Simulation summary

LiZn3 [P63/mmc], (0001) surface, 8.6 Å film by PBEsol+D3(BJ) (remark: doubtful: it includes the strain energy of another functional's geometry) → surface energy σ 1.47 J/m²
Ag2In5 [C2/m] by PBEsol → K_0 55 GPa